First-principles data

* CH₃CH₂OH + Cl → CH₃CH₂O + HCl reaction with all species adsorbed on Ir(111): optB88-vdW//rev-vdW-DF2 (remark: the same calculation in rev-vdW-DF2 missed its lab check) Ea relative to separately adsorbed reactants 1.25 eV
* reaction Ru(dmbd)(CO)3* + O* → Ru(CH3C(CH)C(CH2)CH3)(CO)3* + OH* on Ru(0001) precovered with 5.0 O per nm², 1.59 nm² cell, dmbd: 2,3-dimethylbutadiene: RPBE//rev-vdW-DF2 Ea relative to separately adsorbed reactants 1.48 eV
* conversion of surface-bound MoO₂Br₂ and SiH₃ into surface-bound MoO₂Br and SiH₃Br on Mo(111): RPBE//rev-vdW-DF2 (remark: only an estimate, as no saddle converged) Ea relative to separately adsorbed reactants 1.98 eV
* ALD surface step SiH₄* + Cl* → SiH₃* + HCl* on Rh(111) with 4.0 nm⁻² of preadsorbed Cl, A = 1.01 nm²: RPBE//rev-vdW-DF2 (remark: an adsorbed state may be short-lived; it may split as it lands; the saddle has no imaginary mode on a rigid slab; a lower path, on which other bonds change too, may exist; DFT didn't follow the whole path) Ea relative to separately adsorbed reactants 0.17 eV
* reaction Al(CH3CH(CH2)CH3)3I* + TiI3* → Al(CH3CH(CH2)CH3)2I* + Ti(CH3CH(CH2)CH3)I3* on Al-terminated γ-TiAl(110): rev-vdW-DF2 (remark: this method missed its lab check) Ea relative to separately adsorbed reactants 1.15 eV